Calculated properties

With r²SCAN, we obtain for Hf8C3N2 (C2/m) a ΔHf of -1.16 eV/atom.
Calculations on the (010) surface of BaAu2GeSe4 (I222) with r²SCAN+rVV10 yield a surface energy of 0.41 J m-2.